First-principles data

## B2 MgAg (No. 221), (111)-plane biaxial strain: +1.5%
vdW-DF-C09 results
lowest q = 0 optical phonon frequency ν_opt (minus sign if imaginary): 197.1 cm⁻¹

## Al5P2As3 (Imm2)
GFN1-xTB (tight binding) results
lowest q = 0 optical phonon frequency ν_opt (minus sign if imaginary): 57.87 cm⁻¹

## B11 ZrAg (P4/nmm)
r²SCAN results
lowest q = 0 optical phonon frequency ν_opt (minus sign if imaginary): 124.8 cm⁻¹

## CuPt-ordered In0.5Ga0.5Sb (No. 160), (0001)-plane biaxial strain: -1.5%
PBE results
lowest q = 0 optical phonon frequency ν_opt (minus sign if imaginary): 33.68 cm⁻¹

## AlBNAs (No. 187)
PBE+D3 results
lowest q = 0 optical phonon frequency ν_opt (minus sign if imaginary): -117.8 cm⁻¹

## TaNbRu2 (P4/mmm)
PBEsol results
lowest q = 0 optical phonon frequency ν_opt (minus sign if imaginary): 110.8 cm⁻¹

## MoRuSi (No. 216), in the unit cell of MoCoSi
PET-OMat-S (machine-learned potential) results
lowest q = 0 optical phonon frequency ν_opt (minus sign if imaginary): 299.1 cm⁻¹

## matlockite-type SrFCl (P4/nmm)
SevenNet-l3i5 (machine-learned potential) results
lowest q = 0 optical phonon frequency ν_opt (minus sign if imaginary): 100.6 cm⁻¹

## cubic perovskite YAlO3 (Pm-3m)
optB88-vdW results
lowest q = 0 optical phonon frequency ν_opt (minus sign if imaginary): -59.81 cm⁻¹

## tetragonal SrC2 (I4/mmm)
r²SCAN results
lowest q = 0 optical phonon frequency ν_opt (minus sign if imaginary): 197.7 cm⁻¹

## ordered W0.5Mo0.5Te2, 2D sheet, both in-plane lattice constants changed by -1.6%
Stillinger-Weber (force field) results
lowest q = 0 optical phonon frequency ν_opt (minus sign if imaginary): 88.06 cm⁻¹

## Li2O (Fm-3m)
PBE results
lowest q = 0 optical phonon frequency ν_opt (minus sign if imaginary): 427.3 cm⁻¹

## YNbO4 (No. 13), (010)-plane biaxial strain: +1%
PBEsol results
lowest q = 0 optical phonon frequency ν_opt (minus sign if imaginary): 142.8 cm⁻¹
⟨ε_∞⟩: 4.984
n_∞ (orientational average): 2.233

## Ge3Si (R3m), -2.25% biaxial strain in the (0001) plane
GFN1-xTB (tight binding) results
lowest q = 0 optical phonon frequency ν_opt (minus sign if imaginary): 54.93 cm⁻¹

## Sc5GaN6 (No. 12)
PET-MAD-S 1.6+D3(BJ) (machine-learned potential) results
lowest q = 0 optical phonon frequency ν_opt (minus sign if imaginary): 89.18 cm⁻¹

## InGaCdO4 (R3m), on the lattice of InGaZnO4
PBEsol results
lowest q = 0 optical phonon frequency ν_opt (minus sign if imaginary): 49.44 cm⁻¹

## ordered CsI0.5Br0.5 (No. 225)
SevenNet-0 (machine-learned potential) results
lowest q = 0 optical phonon frequency ν_opt (minus sign if imaginary): 18.21 cm⁻¹

## NaLaZr2O6 (No. 121)
PBE results
lowest q = 0 optical phonon frequency ν_opt (minus sign if imaginary): -125.9 cm⁻¹

## ordered Sr0.5Ca0.5PbS3 (No. 121)
MACE-MPA-0 (machine-learned potential) results
lowest q = 0 optical phonon frequency ν_opt (minus sign if imaginary): -136.3 cm⁻¹

## ordered Cd0.5Hg0.5I2 (No. 115), (001)-plane biaxial strain: -1.5%
PBE+D3 results
lowest q = 0 optical phonon frequency ν_opt (minus sign if imaginary): 15.49 cm⁻¹

## LaF3 (Pnma), -0.5% uniaxial strain along [100]
PET-OMat-S (machine-learned potential) results
lowest q = 0 optical phonon frequency ν_opt (minus sign if imaginary): 76.86 cm⁻¹

## CoNi3Ge2Si2 (Pm)
SevenNet-l3i5 (machine-learned potential) results
lowest q = 0 optical phonon frequency ν_opt (minus sign if imaginary): 121.1 cm⁻¹

## Li2PdGa (F-43m)
PBE results
lowest q = 0 optical phonon frequency ν_opt (minus sign if imaginary): 147.5 cm⁻¹

## Pt6GaAs (No. 123)
PET-OMAD-S (machine-learned potential) results
lowest q = 0 optical phonon frequency ν_opt (minus sign if imaginary): -62.25 cm⁻¹

## ordered Hf0.5Zr0.5O2 (No. 115)
PBE results
remark: doubtful
lowest q = 0 optical phonon frequency ν_opt (minus sign if imaginary): 67.21 cm⁻¹

## PbSn (R-3m)
MACE-MPA-0 (machine-learned potential) results
lowest q = 0 optical phonon frequency ν_opt (minus sign if imaginary): 33.66 cm⁻¹

## WS2, sheet, +4.5% uniaxial strain along a shortest lattice vector
PBE results
lowest q = 0 optical phonon frequency ν_opt (minus sign if imaginary): 276.6 cm⁻¹

## ordered Al0.5In0.5N (No. 166), +2.25% [0001] uniaxial strain
LDA results
lowest q = 0 optical phonon frequency ν_opt (minus sign if imaginary): 176.0 cm⁻¹
⟨ε_∞⟩: 7.295

## ScLiH2F2 (No. 160)
SevenNet-l3i5+D3(BJ) (machine-learned potential) results
lowest q = 0 optical phonon frequency ν_opt (minus sign if imaginary): -202.5 cm⁻¹

## ordered In0.5Al0.5BN2 (No. 156)
PBEsol results
lowest q = 0 optical phonon frequency ν_opt (minus sign if imaginary): 99.29 cm⁻¹

## Li6BiAs (No. 123)
r²SCAN results
remark: doubtful
lowest q = 0 optical phonon frequency ν_opt (minus sign if imaginary): 32.48 cm⁻¹

## SnCdTe2 (No. 12), in the unit cell of SnGeTe2
PBEsol results
lowest q = 0 optical phonon frequency ν_opt (minus sign if imaginary): 69.74 cm⁻¹